DFT results

[r²SCAN+rVV10] bare Rh(111), surface Rh atom (bonded to 9 Rh, and to N of the adsorbate; 0.1 Å above the adsorbate-free surface's top heavy atom; one of 3 alike) beside intact adsorbed NO, coverage 1.01 per nm²: shortest bond length Rh-Rh = 2.65 Å, longest bond length Rh-Rh = 2.75 Å, bond length Rh-N (to the adsorbate) = 2.01 Å